Computed values

Compound	Case	Method	Remark	Stable charge state across the Si₀.₇₅Ge₀.₂₅ band gap [e]
In on Si's site near the interface of SiO2 on Si0.75Ge0.25(001) strained to Si	at a depth of 3.5 Å in the Si₀.₇₅Ge₀.₂₅ from interface 1	r2SCAN meta-GGA	one site in one model; shallow levels aren't counted	-1